First-principles data

## isolated neutral Cu–Hf diatomic system, state: lowest found, energy reference: free atoms
scalar-relativistic ωB97M-V results
remark: not checked against measurements; lacks spin-orbit coupling, which matters here
two-body interaction energy at 1.6 Å separation: 7.846 eV
two-body interaction energy at 1.8 Å separation: 2.613 eV
two-body interaction energy at 2 Å separation: 0.176 eV
two-body interaction energy at 2.2 Å separation: -0.980 eV